{"formula": "Ta2CuAl", "sg": "Pmmm", "xc": "DFT-PBEsol", "remark": "doubtful", "⟨vF⟩ [10⁵ m/s]": 3.734}
{"formula": "WSTe", "sg": "R3m", "xc": "DFT (LDA)", "calculated lowest direct bandgap [eV]": 1.505}
{"formula": "orthorhombic NiGe", "case": "+1.5% biaxial strain in the (001) plane, other dimensions held", "xc": "PET-OMAD-S (machine-learned potential)", "strain energy per atom [meV atom⁻¹]": 6.234, "avg. in-plane stress (+ = tension) [GPa]": 4.887}
{"formula": "Al3P2As", "sg": "Pmm2", "xc": "DFT-PBE", "CBM effective mass [m_e]": 0.31}
{"formula": "Ga4Al3PAs6", "sg": "R3m", "case": "at 3 GPa", "xc": "DFT-PBEsol", "calculated VBM–CBM gap [eV]": 0.96}
{"formula": "BaSrHf2O6", "sg": "P4/mmm", "xc": "DFT-PBE", "mean atomic volume [Å^3/atom]": 14.5}
{"formula": "CaMg9Co2", "sg": "P6/mmm", "case": "-1.6% uniaxial strain along [1-100]", "xc": "DFT-PBE", "mean density of states in a window of roughly ±0.4 eV centred on EF [states/eV per atom]": 0.742, "strain energy per atom [meV atom⁻¹]": 0.302, "uniaxial tensile stress (negative in compression) [GPa]": -0.645}
{"formula": "Cu2In2S3Se", "sg": "C2", "case": "-1% biaxial strain in the (001) plane", "xc": "DFT-PBEsol", "strain energy per atom [meV atom⁻¹]": 1.368, "avg. in-plane stress (+ = tension) [GPa]": -0.952}
{"formula": "K2MnF4", "sg": "I4/mmm", "case": "-1% biaxial strain in the (001) plane", "xc": "DFT-PBEsol", "a [angstrom]": 4.116, "c-axis lattice parameter [angstrom]": 13.21, "calculated density [g/cm^3]": 3.102, "average nearest-neighbor distance [angstrom]": 2.219, "min. K–1NN distance [angstrom]": 2.575, "d_max from K to its first coordination shell [angstrom]": 2.916, "measured": "unstrained K2MnF4 (K2NiF4 type, I4/mmm): density = 3 g/cm³ (pycnometry); unstrained K2MnF4 (K2NiF4 type, tetragonal, I4/mmm): a = 4.171, c = 13.259 Å (single crystal, 300 K, neutron diffraction)"}
{"formula": "ordered Sn0.5Si0.5O2", "sg": "P-42_1m", "xc": "DFT-PBE", "remark": "without LO-TO splitting", "highest Γ-point phonon frequency [cm⁻¹]": 816}
{"formula": "CoCrCl6", "case": "2D sheet", "xc": "DFT (LDA)", "total magnetic moment per atom [μ_B/atom]": 0.38}
{"formula": "In3AsSb2", "sg": "Imm2", "case": "+0.75% biaxial strain in the (001) plane", "xc": "DFT-HSE06", "calculated lowest direct bandgap [eV]": 0.236}
{"formula": "InGaAl4N6", "sg": "P3m1", "case": "+2.4% biaxial strain in the (11-20) plane", "xc": "MACE-MPA-0+D3(BJ) (machine-learned potential)", "strain energy per atom [meV atom⁻¹]": 13.99, "avg. in-plane stress (+ = tension) [GPa]": 8.248}
{"formula": "W3MoSe6Te2", "sg": "P3m1", "xc": "rev-vdW-DF2", "hole effective mass (harmonic mean over directions) [m_e]": 0.951}
{"formula": "ordered Cd0.75Zn0.25I2", "case": "2D sheet", "xc": "HSE06@PBE", "calculated lowest direct bandgap [eV]": 3.228}
{"formula": "TiAl3O6", "sg": "R3", "xc": "HSE03", "total magnetic moment per atom [μ_B/atom]": 0.10}